DFT results

ordered Ba$_{0.75}$Sr$_{0.25}$O in P6$_{3}$/mmc, #194
functional: DFT (r2SCAN)
calculated density: 4.93 g/cm³
cohesive energy of the solid: 5.16 eV atom⁻¹

Ir$_{2}$ZnGa in Fm-3m, #225
functional: DFT (r2SCAN)
calculated density: 15.85 g/cm³
decomposition energy ΔE$_{d}$ (compound minus competing phases): -25 meV per atom
cohesive energy of the solid: 5.05 eV atom⁻¹
DOS(E$_{F}$): 0.22 per eV per atom

Nb$_{5}$Pt$_{3}$ in Pmn2$_{1}$, #31
functional: DFT (r2SCAN)
calculated density: 12.93 g/cm³
decomposition energy ΔE$_{d}$ (compound minus competing phases): 69 meV per atom
cohesive energy of the solid: 6.66 eV atom⁻¹
DOS(E$_{F}$): 0.93 per eV per atom

Na3BO3 in P21/c
functional: DFT (PBEsol)
calculated density: 2.53 g/cm³

sodium magnesium phosphate in Pca2$_{1}$, #29
functional: r2SCAN+rVV10
calculated density: 2.53 g/cm³
decomposition energy ΔE$_{d}$ (compound minus competing phases): 89 meV per atom
cohesive energy of the solid: 5.21 eV atom⁻¹

CaMg2Hg in Cmcm
functional: DFT (r2SCAN)
calculated density: 4.71 g/cm³
decomposition energy ΔE$_{d}$ (compound minus competing phases): 4 meV per atom
cohesive energy of the solid: 1.82 eV atom⁻¹
DOS(E$_{F}$): 0.54 per eV per atom

SrAlHO$_{2}$ in Ima2, #46
functional: DFT (r2SCAN)
calculated density: 4.44 g/cm³
cohesive energy of the solid: 5.16 eV atom⁻¹

iron carbodiimide in P6$_{3}$/mmc, #194
functional: DFT (r2SCAN)
calculated density: 3.90 g/cm³
cohesive energy of the solid: 5.42 eV atom⁻¹

LiPbSeBr in P4/nmm, #129
functional: optB86b-vdW
calculated density: 5.91 g/cm³
decomposition energy ΔE$_{d}$ (compound minus competing phases): 68 meV per atom

K2GeO3 in Cmc21
functional: DFT (r2SCAN)
calculated density: 3.05 g/cm³
cohesive energy of the solid: 4.27 eV atom⁻¹
observed: K2GeO3 (phase not stated): density 3.4 g/cm³ (294.65 K)

zinc chloride in I-42d, #122
functional: r2SCAN+D4
calculated density: 3.06 g/cm³
decomposition energy ΔE$_{d}$ (compound minus competing phases): -694 meV per atom
observed: density 2.91 g/cm³ (α)

NiAs-type IrTe
functional: r2SCAN+rVV10
calculated density: 13.25 g/cm³
decomposition energy ΔE$_{d}$ (compound minus competing phases): 329 meV per atom
cohesive energy of the solid: 4.98 eV atom⁻¹
DOS(E$_{F}$): 0.47 per eV per atom

hexagonal tantalum diboride
functional: DFT (PBEsol)
calculated density: 12.42 g/cm³
DOS(E$_{F}$): 0.32 per eV per atom
observed: density 12.54 g/cm³ (hexagonal, theoretical density from lattice)

SrSb2S2 in C2/m
functional: DFT (r2SCAN)
calculated density: 4.28 g/cm³

ScHf2Sb in I-4
functional: DFT (r2SCAN)
calculated density: 9.59 g/cm³
decomposition energy ΔE$_{d}$ (compound minus competing phases): 74 meV per atom
cohesive energy of the solid: 5.35 eV atom⁻¹
DOS(E$_{F}$): 0.79 per eV per atom

ordered LiI$_{0.5}$Br$_{0.5}$ in P4mm, #99
functional: r2SCAN+D4
calculated density: 3.39 g/cm³
decomposition energy ΔE$_{d}$ (compound minus competing phases): 49 meV per atom

NaAgO in Cmme, #67
functional: DFT (r2SCAN)
calculated density: 5.32 g/cm³
decomposition energy ΔE$_{d}$ (compound minus competing phases): 23 meV per atom
cohesive energy of the solid: 3.14 eV atom⁻¹

Hf$_{2}$NCl$_{2}$ in R-3m, #166
functional: rev-vdW-DF2
calculated density: 8.44 g/cm³
decomposition energy ΔE$_{d}$ (compound minus competing phases): 44 meV per atom
DOS(E$_{F}$): 0.22 per eV per atom

L21 Ni$_{2}$ZrIn
functional: DFT (r2SCAN)
calculated density: 8.72 g/cm³
decomposition energy ΔE$_{d}$ (compound minus competing phases): 1 meV per atom
cohesive energy of the solid: 4.79 eV atom⁻¹
DOS(E$_{F}$): 0.80 per eV per atom

CsGa$_{3}$ in I-4m2, #119
functional: DFT (r2SCAN)
calculated density: 5.45 g/cm³
decomposition energy ΔE$_{d}$ (compound minus competing phases): -39 meV per atom
cohesive energy of the solid: 2.53 eV atom⁻¹

LiCaMgGa in F-43m
functional: DFT (PBEsol)
calculated density: 2.89 g/cm³
DOS(E$_{F}$): 0.20 per eV per atom

InPb$_{2}$Bi in P4/mmm, #123
functional: r2SCAN+rVV10
calculated density: 10.22 g/cm³
decomposition energy ΔE$_{d}$ (compound minus competing phases): 45 meV per atom
cohesive energy of the solid: 2.81 eV atom⁻¹
DOS(E$_{F}$): 0.43 per eV per atom

CuScSe2 in P3m1
functional: DFT (PBEsol)
calculated density: 5.47 g/cm³
observed: CuScSe2 (trigonal, P-3): density 5.39 g/cm³ (X-ray)

YTaN$_{2}$ in P6$_{3}$/mmc, #194
functional: DFT (r2SCAN)
calculated density: 10.26 g/cm³
decomposition energy ΔE$_{d}$ (compound minus competing phases): 24 meV per atom
cohesive energy of the solid: 7.05 eV atom⁻¹
DOS(E$_{F}$): 0.02 per eV per atom